First-principles data

HSE06 gives the zinc-zinc pair (Zn_In–Zn_In) in bixbyite indium oxide (Ia-3) (charge -1, spin 1/2, on the In site with 6 O at a mean 2.18 Å and the In site with 6 O at a mean 2.19 Å, about C1 symmetry, nucleus: In with 6 O at 2.15 to 2.26 Å, 4.06 Å from the atom with the most spin) (remark: this charge is never the stable one) a C_Q(¹¹⁵In) of -121 MHz, an EFG asymmetry (V_xx − V_yy)/V_zz of 0.83, a local spin population from Voronoi analysis of -0.001 electrons, a spin-up minus spin-down s occupation in the atom's PAW sphere of -0.002 electrons, a p-orbital spin population in the atom's PAW sphere of -0.001 electrons and a d-projected spin magnetization within the atom's PAW sphere of 0.001 electrons.